Crystal; Space group; System; Theory; Remark; E_f [eV]
Ba₂CaCu₂ZnO₆; No. 123; neutral Zn interstitial, supercell size: 48 atoms, reference: pure elements; PBEsol; doubtful: the cell, or its vacuum, may be too small for this result; 0.54
Sc₆C₂PSe₃; No. 2; neutral Sc interstitial, supercell size: 36 atoms, reference: pure elements; r²SCAN; doubtful; 4.26
Ta2W2Se5Te3; P1; neutral Se vacancy (site 4 of 5), 24-atom cell, from the pure elements; PET-MAD-S 1.6 (machine-learned potential); doubtful: it includes the strain energy of another functional's geometry; 3.68
Ti2NbRu6Al3; C2/m; neutral Al-on-Ti antisite, 24-atom cell, from the pure elements; r2SCAN+rVV10; doubtful: it includes the strain energy of another functional's geometry; 0.57